Task: estimate the DD-RSH-CAM result for CdTiSO6 (P-31c).
Answer: calculated smallest direct gap 5.536 eV

Q: What does DFT (PBEsol) give for NpNi2Si2 (I4/mmm) (+1.5% biaxial strain in the (110) plane) (remark: doubtful: the average over energy may be far from the value at the Fermi level itself, and can even change the other way)?
A: The density of states within about 0.4 eV of the Fermi level is 1.665 states/eV per atom.

Q: What does DFT (PBEsol) give for Al3 Hg1 Ir4 (P4/mmm) (with the lattice vectors of Ir4HgGa3)?
A: The density of states within about 0.2 eV of the Fermi level is 0.387 states/eV per atom.

Task: estimate the OFR2 result for Al3 S4 (Fd-3m).
Answer: calculated band gap 0.0 eV

Task: estimate the PET-OMat-S (machine-learned potential) result for Br4 I2 Nb1 Rb2 (I4/mmm) (remark: without LO-TO splitting).
Answer: highest zone-center phonon frequency 220 cm-1

Task: estimate the r2SCAN meta-GGA result for As1 In3 N1 Sb1 (Cm) (ordered Cm structure with 67% unlike-atom pairs).
Answer: formation energy 0.0 eV/atom

Task: estimate the PET-OMat-S (machine-learned potential) result for IrPd2 (I4/mmm) (on the lattice of CoPd2).
Answer: bulk modulus 301 GPa

Q: What does HSE06 hybrid DFT give for tin(II) bromide (SnBr2) (P-3m1)?
A: The calculated band gap is 2.6 eV.
In experiments on SnBr2 (Pnma), the band gap is 3.4 eV.